First-principles data

GeBiIn3Te7 [#156] / DFT (LDA) / average DOS within approximately ±0.4 eV of the Fermi level 0.315 states/eV per atom
Eu4Ag3InAs4 [#187], at 1.5 GPa / DFT (LDA) (remark: doubtful) / average DOS within approximately ±0.4 eV of the Fermi level 1.028 states/eV per atom / spin polarisation near the Fermi level 71.11 %
InCuO [#111] / DFT (r2SCAN) / average DOS within approximately ±0.4 eV of the Fermi level 0.377 states/eV per atom
WNb2VO8 [Pm] / DFT (PBE) / average DOS within approximately ±0.4 eV of the Fermi level 0.586 states/eV per atom / maximum spin magnetic moment on a single atom 0.000 μB
RuCo3NiSi10 [#44], +3% biaxial strain in the (001) plane / DFT (PBEsol) / average DOS within approximately ±0.4 eV of the Fermi level 0.380 states/eV per atom / energy relative to the unstrained structure 16.72 meV per atom / ⟨σ_∥⟩ (tension positive) 6.412 GPa
Ti6AlSiC4 [#187], +2% biaxial strain in the (0001) plane / DFT (LDA) (remark: doubtful: the average over energy may be far from the value at the Fermi level itself, and can even change the other way) / average DOS within approximately ±0.4 eV of the Fermi level 0.322 states/eV per atom
HfZrTa2Se8 [P2/m], +4.5% biaxial strain in the (001) plane, other dimensions held / rev-vdW-DF2 / average DOS within approximately ±0.4 eV of the Fermi level 0.502 states/eV per atom / energy relative to the unstrained structure 40.22 meV per atom / ⟨σ_∥⟩ (tension positive) 5.630 GPa
WVSe2Te2 [#187], spins alternating (10-10) planes / rev-vdW-DF2 / average DOS within approximately ±0.4 eV of the Fermi level 0.536 states/eV per atom / maximum spin magnetic moment on a single atom 0.327 μB / ΔE with respect to the FM-initialized state 27.48 meV per V atom
Co2Ni3Si10 [#166], +0.8% biaxial strain in the (0001) plane / DFT (PBE) / average DOS within approximately ±0.4 eV of the Fermi level 0.228 states/eV per atom
Nb2TiVO8 [#8], +1.5% uniaxial strain along [001] / DFT (r2SCAN) / average DOS within approximately ±0.4 eV of the Fermi level 0.286 states/eV per atom / spin polarisation near the Fermi level 49.40 % / maximum spin magnetic moment on a single atom 1.395 μB
ordered Bi2Se0.75Te0.25 [#156] / DFT (r2SCAN) / average DOS within approximately ±0.4 eV of the Fermi level 0.461 states/eV per atom
NbW3S8 [P-6m2], -3% biaxial strain in the (0001) plane / DFT (LDA) / average DOS within approximately ±0.4 eV of the Fermi level 0.198 states/eV per atom / energy relative to the unstrained structure 31.67 meV per atom / ⟨σ_∥⟩ (tension positive) -10.33 GPa
HfTa [#221] / DFT (PBE) / average DOS within approximately ±0.4 eV of the Fermi level 1.709 states/eV per atom / relative energy E_rel (reference: Cmmm ordering) 32.42 meV per atom
Mg4WSiO8 [#156] / MS2 / average DOS within approximately ±0.4 eV of the Fermi level 0.416 states/eV per atom
TaWMo2Se8 [#25], +1% biaxial strain in the (010) plane / PBE+D3(BJ) (remark: doubtful) / average DOS within approximately ±0.4 eV of the Fermi level 0.266 states/eV per atom
B2NAs [#156], on the lattice of B2NP / rev-vdW-DF2 / average DOS within approximately ±0.4 eV of the Fermi level 0.235 states/eV per atom
PbGeSi [#156] / rev-vdW-DF2 / average DOS within approximately ±0.4 eV of the Fermi level 0.206 states/eV per atom
Sn2GeSiTe8 [#47] / r2SCAN+rVV10 / average DOS within approximately ±0.4 eV of the Fermi level 0.679 states/eV per atom
SnPt3SSe7 [P3m1], +1.6% biaxial strain in the (0001) plane / r2SCAN+rVV10 / average DOS within approximately ±0.4 eV of the Fermi level 0.180 states/eV per atom
CrPd3Co2O6 [#12], -0.75% biaxial strain in the (001) plane / DFT (PBEsol) / average DOS within approximately ±0.4 eV of the Fermi level 0.382 states/eV per atom / spin polarisation near the Fermi level 18.62 % / maximum spin magnetic moment on a single atom 2.143 μB / energy relative to the unstrained structure 1.258 meV per atom / ⟨σ_∥⟩ (tension positive) -2.618 GPa
HfZr2SnTe8 [#8] / PBE+D3(BJ) / average DOS within approximately ±0.4 eV of the Fermi level 0.401 states/eV per atom
Cu6SbAsS8 [#6], +2.4% biaxial strain in the (100) plane, other dimensions held / DFT (PBE) / average DOS within approximately ±0.4 eV of the Fermi level 0.382 states/eV per atom / ⟨σ_∥⟩ (tension positive) 3.481 GPa
SnGeSi [#8], +1.6% biaxial strain in the (100) plane / DFT (PBE) / average DOS within approximately ±0.4 eV of the Fermi level 0.137 states/eV per atom / energy relative to the unstrained structure 4.212 meV per atom / ⟨σ_∥⟩ (tension positive) 1.645 GPa
MnFe2Ni9 [#65], at 9 GPa / DFT (PBEsol) / average DOS within approximately ±0.4 eV of the Fermi level 0.831 states/eV per atom / spin polarisation near the Fermi level -29.14 % / maximum spin magnetic moment on a single atom 3.142 μB